Calculated properties

rhombohedral Sb2 Se2 Te1 (space group R3m) was studied in GW (G0W0 from PBE) (remark: doubtful: the step to a band edge, which was taken from another method's bands, may not hold here), where its calculated energy band gap equals 0.24 eV.